Simulation summary

Within r²SCAN, near-interfacial O_i defect in an a-HfO₂/a-In₂O₃ stack (6.9 Å into the amorphous In2O3 from interface 1, bonded to 2 O at charge +2, bonded to 4 In at charge -2) (remark: one site in one model; the glass itself may hold the carrier; its depth differs with its charge; the same calculation in HSE06 missed its lab check) is found to have a transition level above valence band of amorphous In2O3 (+2/0) of 0.58 eV and a transition level above valence band of amorphous In2O3 (0/-2) of 1.04 eV.